Computed values

Within r²SCAN, In1 Zr4 (Imma) is found to have an interband contribution to ε2 at 0.5 eV of 106, an interband contribution to ε2 at 0.75 eV of 59, an interband contribution to ε2 at 1 eV of 45, an interband contribution to ε2 at 1.25 eV of 34, an interband contribution to ε2 at 1.5 eV of 27 and an interband contribution to ε2 at 2 eV of 23.

Within r²SCAN, CaMgPd5P2 (P4/mmm) is found to have an interband contribution to ε2 at 3 eV of 8.5 and an interband contribution to ε2 at 5 eV of 4.4.

Within r²SCAN, SrYb2(PO4)2·2H2O (C2/m) is found to have an interband contribution to ε2 at 0.5 eV of 1.4, an interband contribution to ε2 at 0.75 eV of 1.8, an interband contribution to ε2 at 1 eV of 1.2, an interband contribution to ε2 at 1.25 eV of 0.63, an interband contribution to ε2 at 1.5 eV of 0.80 and an interband contribution to ε2 at 2 eV of 1.2.

Within r²SCAN, Ba3 Cu3 Zn8 (Immm) is found to have an interband contribution to ε2 at 0.5 eV of 65, an interband contribution to ε2 at 0.75 eV of 35, an interband contribution to ε2 at 1 eV of 26, an interband contribution to ε2 at 1.25 eV of 24, an interband contribution to ε2 at 1.5 eV of 19 and an interband contribution to ε2 at 2 eV of 12.